DFT results

Q: What does r2SCAN+rVV10 give for substitutional Cu on the Al site (Cu_Al) in gamma′-trinickel aluminide (1 in 8)?
A: The D(E) averaged from about 0.4 eV below to about 0.4 eV above EF is 0.690 states/eV per atom, the electron spin polarization in an energy window around EF is -51.97 %, the net μ_spin per cell is 8.428 μB and the highest spin magnetic moment among all atomic sites is 0.418 μB.

Task: estimate the DFT (r2SCAN) result for a neutral O monovacancy (V_O) (3-fold site) in monoclinic alumina [No. 8] (30-atom cell).
Answer: average nearest-neighbor outward relaxation at the defect site -0.108 Å and maximum atomic displacement in the host lattice 0.115 Å

Task: estimate the DFT (r2SCAN) result for substitutional In on the Au site (In_Au) in monoclinic PtPd₂Au [No. 12] (1 in 9).
Answer: D(E) averaged from about 0.4 eV below to about 0.4 eV above EF 1.152 states/eV per atom

Task: estimate the DFT (r2SCAN) result for orthorhombic HfVO₄ [No. 26].
Answer: highest spin magnetic moment among all atomic sites 1.044 μB

Q: What does PET-OMat-S (machine-learned potential) give for substitutional Zn on the Al site (Zn_Al) in delafossite copper aluminum oxide [No. 166] (1 in 7)?
A: The substitutional energy is 4.4 eV.

Task: estimate the DFT (r2SCAN) result for a two-dimensional crystal of monoclinic MoVSe₂Te₂ [No. 6] (1 layer).
Answer: D(E) averaged from about 0.2 eV below to about 0.2 eV above EF 0.413 states/eV per atom, electron spin polarization in an energy window around EF -38.36 % and highest spin magnetic moment among all atomic sites 1.094 μB

Q: What does DFT-LDA give for substitutional Cd on the Ru site (Cd_Ru) in tetragonal perovskite SRO [No. 140] (1 in 8)?
A: The D(E) averaged from about 0.4 eV below to about 0.4 eV above EF is 0.622 states/eV per atom, the electron spin polarization in an energy window around EF is 0.86 %, the net μ_spin per cell is 10.41 μB and the highest spin magnetic moment among all atomic sites is 1.420 μB.

Q: What does mBEEF give for the orthorhombic NbPtAu (010) surface [No. 63] (14.9 Å film)?
A: The D(E) averaged from about 0.2 eV below to about 0.2 eV above EF is 0.620 states/eV per atom.

Q: What does HSE06+D3(BJ) give for the neutral Se self-interstitial (Seᵢ) in monoclinic HfTiSe₃Te [No. 11] (24-atom cell)?
A: The D(E) averaged from about 0.4 eV below to about 0.4 eV above EF is 0.194 states/eV per atom.

Task: estimate the DFT (r2SCAN) result for the trigonal BaSrZn₂SiSn (11-20) surface [No. 156] (6.7 Å film).
Answer: computed E_gap 0.0 eV

Task: estimate the rSCAN result for substitutional As on the Sb site (As_Sb) in orthorhombic ordered GaP₀.₇₅Sb₀.₂₅ [No. 38] (1 in 4) (remark: doubtful: it includes the strain energy of another functional's geometry).
Answer: substitutional energy -1.0 eV

Q: What does DFT (r2SCAN) give for monoclinic AgInSeSO₈ [No. 8]?
A: The formation energy from the elements is -1.2 eV/atom.

Task: estimate the BEEF-vdW result for tetragonal MnCo₅Ga₄ [No. 123].
Answer: net magnetization 0.5 μB/atom

Task: estimate the v2-sregTM result for substitutional C on the B site (C_B) (site 2 of 2) in hexagonal TaNb₂AlB₈ [No. 191] (1 in 32).
Answer: D(E) averaged from about 0.4 eV below to about 0.4 eV above EF 0.264 states/eV per atom

Q: What does hybrid DFT (HSE06) give for the tetragonal ScRh₂Si (100) surface [No. 139] (6.2 Å film)?
A: The D(E) averaged from about 0.2 eV below to about 0.2 eV above EF is 0.609 states/eV per atom.

Q: What does DFT (PBEsol) give for the (11-20) surface of NaGeP [P63mc] (9.0 Å film)?
A: The γ_surf is 0.8 J m⁻².

Task: estimate the MACE-MPA-0+D3(BJ) (machine-learned potential) result for monoclinic InGaAl₂O₆ [No. 15].
Answer: modulus of rigidity (Hill average) 60.23 GPa, Young's modulus (Voigt–Reuss–Hill average) 153.3 GPa, ν (Hill average) 0.273, isotropic aggregate VP 6.392 km/s, transverse acoustic velocity vT in polycrystalline form 3.575 km/s and Debye temperature derived from elastic moduli 520.6 K

Q: What does hybrid DFT (HSE06) give for Tl6Cd2BiSb [Pm]?
A: The formation energy from the elements is 0.0 eV/atom.

Q: What does r2SCAN+rVV10 give for a two-dimensional crystal of monoclinic TaOI₂ [No. 12] (2 layers)?
A: The VBM depth below vacuum is 5.3 eV.

Q: What does PET-OMat-S (machine-learned potential) give for substitutional Pt on the In site (Pt_In) in rhombohedral silver indium selenide [No. 166] (1 in 7)?
A: The substitutional energy is 0.5 eV.

Q: What does DFT (r2SCAN) give for a (100) film of MgHf2Ni2 (about 7 Å thick (on the ordered crystal's own axes), with Ti for the outermost Hf) (remark: doubtful)?
A: The work function Φ is 4.0 eV.

Task: estimate the hybrid DFT (HSE06) result for Sb substituting for Te (site 2 of 2) in Hg4STe3 [P-4m2] (16.7% Sb).
Answer: computed gap between the highest occupied and lowest unoccupied levels 0.000 eV

Q: What does MGGAC give for a neutral Zr monovacancy (V_Zr) in a sheet of Zr₂TiS₆ (27-atom cell) (remark: doubtful)?
A: The conduction band minimum below the vacuum level is 5.7 eV.

Q: What does mTASK give for a two-dimensional crystal of monoclinic In₂Ga₂SSe₃ [No. 6] (1 layer)?
A: The CBM effective mass is 0.26 mₑ.

Task: estimate the DFT (r2SCAN) result for cubic Sc₂IrAg [No. 225].
Answer: cell length a 6.599 Å, mass density 9.014 g/cm3, average nearest-neighbor distance 2.857 Å and shortest interatomic distance 2.857 Å

Task: estimate the DFT (PBEsol) result for a neutral Kr interstitial defect (Krᵢ) in trigonal Cs₂PdTeO₆ [No. 164] (30-atom cell, from the pure elements).
Answer: formation enthalpy 2.0 eV

Q: What does PET-OMat-S+D3(BJ) (machine-learned potential) give for substitutional Ge on the P site (Ge_P) (site 4 of 4) in monoclinic In₂GaBP₄ [No. 6] (1 in 16)?
A: The substitutional energy is 0.2 eV.

Q: What does DFT (r2SCAN) give for triclinic IrRh₃P₈ [No. 1]?
A: The average volume per atom is 15 Å³/atom.

Q: What does hybrid DFT (HSE06) give for the monoclinic Ca₂Zn₃Al (010) surface [No. 8] (6.7 Å film) (remark: doubtful: it includes the strain energy of another functional's geometry)?
A: The γ_surf is 1.0 J m⁻².

Q: What does r2SCAN+rVV10 give for tetragonal PdAuIn₂ [No. 123] (remark: doubtful)?
A: The D(E) averaged from about 0.4 eV below to about 0.4 eV above EF is 0.248 states/eV per atom.

Task: estimate the DFT (r2SCAN) result for substitutional S on the O site (S_O) (site 1 of 2) in rhombohedral Ca₂ZrPbO₆ [No. 146] (1 in 24).
Answer: substitutional energy 3.5 eV

Q: What does HSE06+D3(BJ) give for a two-dimensional crystal of monoclinic TaMo₂S₆ [No. 8] (1 layer)?
A: The computed E_gap is 0.0 eV.